r²SCAN predicts that Sr2HfReO6 (#14) has a formation energy from the elements of -2.93 eV atom⁻¹. r2SCAN+rVV10 predicts that Th3C16 (#5) (spin-restricted) has an average volume per atom of 11.5 Å³/atom. r2SCAN+rVV10 predicts that Mg3MnO4 (#31) has a crystallographic density Dx of 3.30 g/cm^3, a formation energy ΔEcp relative to the most competing phases of 117 meV per atom and a cohesive energy Ec of 5.17 eV atom⁻¹. GGA-PBE gives LiMgCl3 (#36) an average volume per atom of 23.7 Å³/atom. r2SCAN+rVV10 gives RbOH (Cmc21) a total magnetic moment per atom of 0.00 μB/atom. r2SCAN+rVV10 predicts that Ag2PbTe2 (#164) has an average volume per atom of 28.1 Å³/atom. r²SCAN gives Gd2Ir6Be11 (#166) a total magnetic moment per atom of 0.74 μB/atom. r²SCAN gives KNi(SeH)Se (P21/m) a crystallographic density Dx of 3.67 g/cm^3, a formation energy ΔEcp relative to the most competing phases of 82 meV per atom and a cohesive energy Ec of 3.14 eV atom⁻¹. r²SCAN predicts that fluorite CdF2 has a formation energy from the elements of -2.50 eV atom⁻¹. As measured, it has a formation enthalpy of -700.4 kJ/mol (298 K, fluorine bomb calorimetry). GGA-PBEsol predicts that Rb2PdSe2S4 (#84) has a total magnetic moment per atom of 0.00 μB/atom. r²SCAN predicts that double perovskite Sr2LuTaO6 has an average volume per atom of 13.6 Å³/atom. r2SCAN+D4 gives PSF3 (R3m) a formation energy from the elements of -2.09 eV atom⁻¹. PBE force theorem predicts that YCo4Ni (#191) (transition: Curie) has a Curie–Weiss temperature from the magnetic force theorem of 1166 K, a magnon bandwidth W (force theorem) of 501 meV and a force-theorem spin wave stiffness coefficient of 632 meV Å². r²SCAN predicts that Ca3LaSbTe3 (#51) has a total magnetic moment per atom of 0.00 μB/atom. r²SCAN predicts that NeTl2Ca3O4 (#164) has an average volume per atom of 18.3 Å³/atom. r2SCAN+U gives Mn2VSbO6 (#148) an average volume per atom of 11.8 Å³/atom.